Simulation summary

Ni3AgBi in P-6m2 was studied in MACE-MPA-0 (machine-learned potential), where its lowest optical phonon at the zone centre (negative if imaginary) equals 27.38 cm⁻¹.